Al$_{2}$Mo$_{5}$C$_{3}$ (#166)
functional: DFT-PBEsol
average volume per atom: 12.6 Å³ per atom

RuMo$_{15}$ (#221)
functional: DFT-r2SCAN
average volume per atom: 15.6 Å³ per atom

Zr$_{6}$NbSc (#187)
functional: DFT-r2SCAN
mass per unit volume: 6.239 g/cm3
average nearest-neighbor distance: 3.146 angstrom
cell parameter a: 6.415 angstrom
unit-cell edge length c: 5.117 angstrom
mean Nb-site bond distance (CN = 12): 3.170 angstrom

AlRbAsH (#186)
functional: DFT (LDA)
direction-averaged hole mass m$_{h}$ (harmonic mean): 0.375 m₀